[DFT-r2SCAN] rhombohedral BiNi3S2Tl (space group R-3m) (remark: the magnetic order is undecided): largest atom-resolved magnetic moment = 0.10 Bohr magnetons, spontaneous magnetization = 0.03 T, absolute DOS spin polarization at EF = 44 %, magnetic energy difference ΔE = E_other − EFM (lowest-energy other order) = 0.5 meV per magnetic atom
[HSEsol] cubic KLi3S4Ti (space group P-43m): theoretical VBM–CBM gap = 3.9 eV
[r²SCAN+rVV10] Pd5Te3 (space group C2221): theoretical VBM–CBM gap = 0.0 eV
[DFT-r2SCAN] monoclinic B16FeMn3 (space group P2/m): largest atom-resolved magnetic moment = 0.89 Bohr magnetons, spontaneous magnetization = 0.01 T, absolute DOS spin polarization at EF = 36 %, magnetic energy difference ΔE = E_other − EFM (lowest-energy other order) = -15 meV per magnetic atom
[DFT-r2SCAN] Ca2TiReO6 (space group P21/c), (001) surface (remark: may be polar): surface energy σ = 1.4 J m-2
[DFT-r2SCAN] tetragonal Cr5FeH10Mn4 (space group P4/m): bulk modulus K = 142 GPa
[r²SCAN+rVV10] rhombohedral BaBi2CdIn (space group R-3m): net magnetic moment μ = 0.0 Bohr magnetons per atom
[DFT-r2SCAN] monoclinic calcium metasilicate (space group P21/m): bulk modulus K = 97 GPa [observed: CaSiO3 (perovskite, Pm-3m): bulk modulus = 232 GPa (X-ray diffraction compression)]
[r²SCAN+rVV10] tetragonal As3Sc4(001) slab (space group P4/nmm): surface energy σ = 1.0 J m-2
[DFT-r2SCAN] FeIn2Si (space group P4/nmm): E_f = -0.1 eV/atom
[r²SCAN+rVV10] rhombohedral AlMn4SnTaW (space group R3m): calculated density = 10.01 g cm⁻³, decomposition energy (negative if stable) = 104 meV atom⁻¹, cohesive energy Ec = 4.76 eV/atom, N(EF) = 0.37 per eV per atom
[r²SCAN+rVV10] tetragonal BrCl4P(001) slab (space group P4/nmm): surface energy σ = 0.2 J m-2
[r²SCAN+rVV10] monoclinic HfMnNiSi2Ti (space group P21/m): average volume per atom = 14 A^3/atom
[DFT-r2SCAN] PbNiF6 (space group Fm-3m): calculated density = 4.77 g cm⁻³, cohesive energy Ec = 3.71 eV/atom
[r²SCAN+rVV10] Si2Sb2Te (space group P21/c): calculated density = 4.83 g cm⁻³, decomposition energy (negative if stable) = 103 meV atom⁻¹, cohesive energy Ec = 3.49 eV/atom, N(EF) = 0.19 per eV per atom
[r²SCAN+rVV10] triclinic Co5P2Si (space group P1): calculated density = 7.27 g cm⁻³, decomposition energy (negative if stable) = 49 meV atom⁻¹, cohesive energy Ec = 5.03 eV/atom, N(EF) = 0.38 per eV per atom